Calculated properties

Si-on-In substitutional defect near the amorphous HfO2/amorphous In3GaZn2O8 heterointerface, distance from interface 1 into the amorphous In3GaZn2O8: 3.3 Å
functional: HSE06
remark: one site in one model; shallow levels aren't counted
most stable charge state over the full E_F range of the a-In3GaZn2O8 bandgap: 1 e

O vacancy with added F near the amorphous Al2O3/amorphous In3GaZn2O8 interface, distance from interface 1 into the amorphous Al2O3: 0.4 Å
functional: HSE06
remark: one site in one model; shallow levels aren't counted
most stable charge state over the full E_F range of the a-In3GaZn2O8 bandgap: 1 e